amorphous SiO2 with 1.4 × 10¹⁴ free OH groups/cm², etch step (*O)Si(OH)3 + H2O(g) → *OH + Si(OH)4(g) (H2O breaking the last Si-O back bond; once the site has reacted with 2 H2O), surface Si with pre-reaction bonds to O of 1.62, 1.63, 1.63 and 1.64 Å, of which the 1.64 Å one breaks, lateral cell area 1.45 nm²; r2SCAN+rVV10 (remark: one patch of a glass that a learned potential made; one site of one small amorphous model; the surface is metastable, as it has a lower form); computed electronic band gap of the thin slab prior to the step, with surface states included 5.92 eV; computed thin-slab energy gap at the reaction saddle point, taking surface states into account 5.58 eV; computed band gap Eg of the thin slab after reaction (surface states included, any gas-phase product removed) 5.93 eV
amorphous In-Zn-O with In:Zn = 2:1, O atom (bonded to 3 In at 2.05 to 2.16 Å), pristine, quenched model 8; HSE06 on r2SCAN geometries (remark: such values missed their lab check; a learned potential made the glass); ¹⁷O quadrupolar coupling constant C_Q 6.37 MHz